DFT results

1. wurtzite AlN (P63mc), Si on Al's site next to Y on Al's site, charge 0, spin 1/2, about C1 symmetry: HSE06 integrated spin density summed over all Al sites 0.23 electrons, integrated spin density summed over all N sites 0.35 electrons, integrated spin density summed over all Si sites 0.24 electrons, integrated spin density summed over all Y sites 0.19 electrons
2. alpha-Al2O3 (R-3c), C on Al's site next to Zn on Al's site, charge -1, spin 1/2, about C1 symmetry: HSE06 integrated spin density summed over all Al sites 0.05 electrons, integrated spin density summed over all C sites 0.67 electrons, integrated spin density summed over all O sites 0.28 electrons, integrated spin density summed over all Zn sites 0.00 electrons